First-principles data

- TaNbNi in Fmmm, neutral Ni vacancy (VNi), 36 atoms per supercell: DFT-PBEsol N(E) within ~0.4 eV of E_F 1.005 states/eV per atom
- ordered W₀.₂₅Mo₀.₇₅STe in P6̄m2, neutral Mo vacancy (VMo) (next to 6 Te), supercell size: 48 atoms, reference: pure elements: DFT (LDA) (remark: doubtful: it includes the strain energy of another functional's geometry) E_form 2.74 eV
- Ti₂Sn in P6₃/mmc, Pd incorporated on the Sn sublattice (PdSn), x_Pd = 8.33%: mBEEF N(E) within ~0.4 eV of E_F 0.954 states/eV per atom
- LaYFe₂CGe₂ in Cm, (010) surface, 8.0-Å-thick slab: HSEsol (remark: doubtful: it includes the strain energy of another functional's geometry) surface energy γ 1.34 J m-2
- Ta₇WC₄ in Pm, Mo incorporated on the Ta sublattice (MoTa) (site 5 of 7), 1-in-14 replacement: DFT (LDA) N(E) within ~0.4 eV of E_F 0.349 states/eV per atom
- Zr2Ti2Te3Se4S in Pm: DFT (LDA) theoretical band gap 0.00 eV
- Y₂Pd₅Ag in I4/mmm: hybrid DFT (HSE06) N(E) within ~0.4 eV of E_F 0.139 states/eV per atom
- SnS in Amm2, Cl substituting for S (4-fold site), 1 in 12: HSEsol N(E) within ~0.4 eV of E_F 0.134 states/eV per atom
- Y₅CuGa₄ in P4/mmm, (101) surface, 13.7-Å-thick slab: hybrid DFT (HSE06) (remark: doubtful: it includes the strain energy of another functional's geometry) surface energy γ 1.34 J m-2
- In₅P₃S₃ in Pm, Zn incorporated on the In sublattice (ZnIn) (next to 1 P and 3 S), 1-in-15 replacement: DFT (r2SCAN) total spin magnetic moment of the cell 1 μ_B, largest single-site spin moment (m_max) 0.412 μ_B
- TaGeSb in P4/nmm, (100) surface, 9.3-Å-thick slab: DFT-PBEsol surface energy γ 1.66 J m-2
- Ga2TeS in P63mc, sheet, 1 layer: HSE06+D3(BJ) theoretical direct gap E_g,dir 1.761 eV
- PbSn2S2Se in Cmc21, (110) surface, 5.7 Å film: HISS theoretical direct gap E_g,dir 2.656 eV
- Ge₅Si₇ in Pmm2, Co incorporated on the Si sublattice (CoSi) (site 3 of 7), 1-in-28 replacement: DFT-PBEsol (remark: doubtful) total spin magnetic moment of the cell 0.333 μ_B, largest single-site spin moment (m_max) 0.219 μ_B
- TiV27Co4 in I4/mmm: DFT (r2SCAN) N(E) within ~0.4 eV of E_F 1.276 states/eV per atom
- CrB-type TaB, Ag incorporated on the Ta sublattice (AgTa), 1-in-14 replacement: DFT-PBEsol substitution energy 4.29 eV
- PtPdTe2Se2 in Pc, (010) surface, 13.0 Å film: hybrid DFT (HSE06) (remark: doubtful) work function φ 4.51 eV
- TiW₂Mn in F4̄3m, (110) surface, 4.3-Å-thick slab: DFT (r2SCAN) work function φ 4.45 eV
- CoPdNi₁₀ in Imm2, neutral Co on the Ni site (CoNi) (site 4 of 7), 36 atoms per supercell: DFT (r2SCAN) N(E) within ~0.4 eV of E_F 1.272 states/eV per atom, spin polarization P close to the Fermi level -76.60 %, total spin magnetic moment of the cell 29.69 μ_B, largest single-site spin moment (m_max) 2.074 μ_B
- RbCl3 in P-1, Se substituting for Cl (site 2 of 3), 1 in 18: WC total spin magnetic moment of the cell 1 μ_B, largest single-site spin moment (m_max) 0.700 μ_B
- PuBi in Fm-3m, (110) surface, 8.9 Å film: BEEF-vdW (remark: not the ground state) work function φ 4.10 eV
- CdSnO₂ in Pm: hybrid DFT (HSE06) theoretical largest energy gap near the Fermi level 0.990 eV, theoretical energy of the lowest unoccupied state relative to the highest occupied state 0.990 eV
- Mn5Si3-type Zr5Si3 in P63/mcm, Bi substituting for Zr (8-fold site), 1 in 20: hybrid DFT (HSE06) substitution energy 3.31 eV
- Y₂AlN₃ in C2/m: DFT (r2SCAN) bulk modulus K 154 GPa